When Au3Cu3Bi2 (Amm2, #38) (using the Au3Cu3Sn2 cell parameters) is calculated with PBE, the density of states within about 0.2 eV of the Fermi energy is 0.304 states/eV per atom.
We ran PBE+D3 on In3As2P (P3m1) and found that its bulk modulus is 55 GPa.